DFT results

Ba2SbSnP (P21/m), (100) surface, 22.1 Å film; N12-SX; valence band maximum below the vacuum level: 2.76 eV
ZnCN2 (I-42d), (110) surface, 6.2 Å film; r2SCAN meta-GGA (remark: doubtful: the cells may differ in a second way, such as a distortion that only some of them made, so their differences needn't come from the stated change); valence band maximum below the vacuum level: 6.41 eV
HgPb2Br4 (001) surface (C2/m), 14.4-Å-thick slab; r2SCAN meta-GGA; valence band maximum below the vacuum level: 6.70 eV
TaWReS6 (Cm), two-dimensional structure, 2L; HSE12s+SOC (remark: doubtful); valence band maximum below the vacuum level: 5.74 eV
Mo2SeTe3 (Cm), two-dimensional structure, 1-layer; DFT-LDA (remark: doubtful); valence band maximum below the vacuum level: 5.39 eV
Cd3ZnS4 (R3m), (11-20) surface, 10.1 Å film; BEEF-vdW; valence band maximum below the vacuum level: 6.24 eV
InAl3As3Sb (11-20) surface (R3m), 8.4-Å-thick slab; HSE06 hybrid DFT; valence band maximum below the vacuum level: 5.48 eV
HfPt4S2Se8 (Cm), two-dimensional structure, 2L; HSEsol (remark: doubtful); valence band maximum below the vacuum level: 5.67 eV
Ga2TeSe (P6_3mc), two-dimensional structure, 2L; HSE06+D3 (remark: doubtful); valence band maximum below the vacuum level: 5.96 eV
InSnI3 (11-20) surface (R-3), 8.0-Å-thick slab; DFT (PBEsol); valence band maximum below the vacuum level: 5.22 eV
Cd2Hg2STe3 (11-20) surface (R3m), 6.7-Å-thick slab; HSEsol; valence band maximum below the vacuum level: 5.72 eV
TlI3 (001) surface (Pnma), 9.6-Å-thick slab; r2SCAN meta-GGA; valence band maximum below the vacuum level: 6.44 eV